First-principles data

ordered Cd0.5Hg0.5Te [P2_1/c], 2D sheet, 1 ML; HSE06+D3(BJ); computed minimum direct band gap: 2.155 eV; hole effective mass (harmonic mean over directions): 0.640 m₀
BeZnS2 [Pna21]; HSE; computed minimum direct band gap: 4.700 eV
InSb5Te9 [Cm]; r2SCAN+D3(BJ) (remark: doubtful: the gap is so narrow that the bands may be crossed or inverted); computed minimum direct band gap: 0.568 eV